First-principles data

At the r2SCAN meta-GGA level, K5AuO2I2 (space group Pbam) shows an enthalpy of formation of -1.41 eV/atom.

According to r2SCAN meta-GGA, BaCdO2 (space group P4/mmm) has an enthalpy of formation of -1.92 eV/atom.

At the DFT (PBE) level, Li3AuS2 (space group Ibam, no. 72) shows an enthalpy of formation of -1.06 eV/atom.

At the DFT (PBE) level, SrRu2B2 (space group I4/mmm, no. 139) shows an enthalpy of formation of -0.33 eV/atom.